Within rev-vdW-DF2, BHOC(CF3)(CHC(CF3)(O))* → BOC(CF3)(CHC(CF3)(O))* + H* on Ru(0001) is found to have a breaking B-H bond distance at the TS of 1.81 Å, an imaginary frequency of the transition state (magnitude, rigid slab) of 256 1/cm, a Bader charge on the adsorbate in the transition state (net) of -1.01 e and a ZPVE correction to the forward barrier height of -0.07 eV.
Within rev-vdW-DF2, the reaction BH2N(C(CH3)(NCH(CH3)2))(CH(CH3)2)* → BHN(C(CH3)(NCH(CH3)2))(CH(CH3)2)* + H* on Cu(111) is found to have a breaking B-H bond distance at the TS of 1.88 Å, an imaginary frequency of the transition state (magnitude, rigid slab) of 700 1/cm, a Bader charge on the adsorbate in the transition state (net) of -0.29 e and a ZPVE correction to the forward barrier height of -0.10 eV.
Within rev-vdW-DF2, the reaction BH3* → BH2* + H* on Rh(111) precovered with 7.0 Cl per nm² (1.01 nm² cell) is found to have a breaking B-H bond distance at the TS of 2.02 Å, an imaginary frequency of the transition state (magnitude, rigid slab) of 89 1/cm and a Bader charge on the adsorbate in the transition state (net) of 0.21 e.
Within rev-vdW-DF2, the reaction BH3* + F* → BH2* + HF* on the Mo(111) surface is found to have a breaking B-H bond distance at the TS of 1.82 Å, a d(H–F) at the transition state for the incipient bond of 1.16 Å, an imaginary frequency of the transition state (magnitude, rigid slab) of 780 1/cm, a Bader charge on the adsorbate in the transition state (net) of -1.10 e and a ZPVE correction to the forward barrier height of -0.10 eV.